Computed values

| compound | symmetry | case | functional | remark | ω_max(Γ) [cm-1] |
|---|---|---|---|---|---|
| Y2CuZnAs2O2 | P-4m2 | +0.8% biaxial strain in the (110) plane | PBEsol | without LO-TO splitting | 535 |
| CsMg4Sb3 | P4/mmm | at 2 GPa | MACE-MPA-0 (machine-learned potential) | without LO-TO splitting | 261 |
| ScAgCuGa | F-43m | - | HSE06 | without LO-TO splitting | 234 |
| Cd2HgMgS4 | I-42m, tetragonal | (001) biaxial strain, ε = -1% | r2SCAN | without LO-TO splitting | 350 |
| K2Sn2PSb | P3m1 | on the lattice of Rb2Sn2PSb | HSE06 | without LO-TO splitting | 269 |
| HfNiP | P-6m2, hexagonal | (0001) biaxial strain, ε = +1.2% | HSE06 | without LO-TO splitting | 412 |
| MoN3W2 | Cm, monoclinic | - | PBEsol | without LO-TO splitting | 526 |
| Cl2FeO2Sr2 | I4/mmm, tetragonal | - | r2SCAN | without LO-TO splitting | 516 |